First-principles data

We ran optB88-vdW//rev-vdW-DF2 on the reaction CHNH2* → NH2* + CH* on Ru(10-15) (remark: the same calculation in rev-vdW-DF2 missed its lab check) and found that its activation barrier from the adsorbed reactant is 0.96 eV.
When an O atom (bonded to 3 Ga; 2.78 Å from the defect) at an O vacancy holding one H (charge -1; as H on metal; the missing O was bonded to 3 Ga; nearest metals Ga at 1.9 Å, Ga at 2.4 Å, Ga at 2.5 Å, Ga at 2.7 Å and Zn at 3.4 Å) in amorphous InGaZnO4 quenched at 3 K/ps is calculated with LAK on r²SCAN geometries (remark: such values missed their lab check; a learned potential made the glass; it may ionize in a larger cell; metals trap two of the electrons, and in HSE06 such forms are almost never as stable as charge +1), the quadrupole coupling C_Q of ¹⁷O is 4.27 MHz.
When gaseous RuF3 (name: ruthenium trifluoride) is calculated with ωB97M-V//ωB97X-D3(BJ) (remark: not checked against measurements), the vertical ionization energy is 11.12 eV, the vertical electron affinity is 2.54 eV, the adiabatic electron affinity is 2.99 eV and the anion vertical detachment energy is 4.02 eV.
We ran LAK on r²SCAN geometries on a Ga atom (bonded to 5 O; 2.42 Å from the defect) at an O vacancy (charge +2; the missing O was bonded to 3 Ga; nearest metals Ga at 2.3 Å, Ga at 2.4 Å, Ga at 2.7 Å, Ga at 3.0 Å and Ga at 3.3 Å) in amorphous Ga2O3 (remark: such values missed their lab check; a learned potential made the glass; the sign means little, as η is near 1) and found that its quadrupole coupling C_Q of ⁷¹Ga is 16.6 MHz.
When one Fe adatom on free-standing monolayer 1H-MoS2 carrying a columnar O double substitution of S is calculated with rev-vdW-DF2 on r²SCAN+rVV10 geometries (remark: not checked against measurements), the barrier to pass through the sheet from where it lands is 2.95 eV.
When one Ar atom in densified vitreous SiO2 (at the bottleneck of one simulation cell, within a ring of 7 Si and 7 O, centered 1.83 Å from the nearest atom of the unperturbed glass, shortest contact Ar···O 2.43 Å) is calculated with PBE0-D3(BJ) on r²SCAN+rVV10 geometries (remark: not checked against measurements; the glass is a bond-switching model), the barrier to permeation (highest point of the easiest path through the glass, relative to the free gas) is 3.15 eV and the barrier to diffusion (highest point of the easiest path through the glass, relative to the lowest site) is 2.79 eV.
When a single Ru adatom at a close-packed step of Ta(110) is calculated with transition-state theory on RPBE with PBEsol's prefactor (remark: the same calculation in r2SCAN+rVV10 missed its lab check on barriers; the prefactor is assumed, and may be tenfold off), the rate per path of descending the step by exchange (25 °C) is 0.012 s⁻¹, the rate per path of descending the step by exchange (100 °C) is 8.5 s⁻¹, the rate per path of descending the step by exchange (250 °C) is 14000 s⁻¹ and the rate per path of descending the step by exchange (400 °C) is 890000 s⁻¹.
We ran DFT (r2SCAN) on hcp-Hf symmetric tilt GB, GB plane (10-11), tilt axis [1-210] (remark: not checked against measurements) and found that its work of separation is 3.73 J/m².
We ran B2GP-PLYP-D3(BJ)//ωB97X-D3(BJ) on gaseous Ni(CO)3(SMe2) (name: tricarbonyl(dimethyl sulfide)nickel) (remark: not checked against measurements; the double hybrid and the other functionals disagree; spin-contaminated) and found that its adiabatic electron affinity (the anion is in loosely held pieces) is -0.19 eV.
When a Zn atom (bonded to 5 O; 3.52 Å from the defect) at interstitial H (charge -1; as H on metal; nearest metals Ga at 1.6 Å, Zn at 2.1 Å, In at 3.1 Å, Zn at 3.2 Å and In at 3.3 Å) in amorphous In-Ga-Zn oxide (In:Ga:Zn = 3:1:2) is calculated with HSE06 on r²SCAN geometries (remark: such values missed their lab check; a learned potential made the glass; usually not the lowest form at this charge; includes a lasting rearrangement of the glass), the quadrupole coupling C_Q of ⁶⁷Zn is -24.1 MHz.
We ran ωB97X-D3(BJ) on an intermediate in the gas-phase formation of TaBr4Cl and Al(CH3)2Br from TaBr5 and Al(CH3)2Cl via ligand exchange (spin multiplicity 1, containing both the breaking and the forming bonds) and found that its Al-Br distance (bond that the reaction forms) is 2.45 Å and its Al-Br Mayer bond order (bond that the reaction forms) is 0.57.
We ran hybrid DFT (HSE06) on Ti on Si's site next to a vacancy of C in 4H-SiC in P63mc (4H polytype, charge +1, spin 1/2, on the hexagonal site of C and the quasi-cubic site of Si, about Cs symmetry) and found that its net spin on all the C atoms is 0.18 electrons, its net spin on all the Si atoms is 0.37 electrons and its net spin on all the Ti atoms is 0.45 electrons.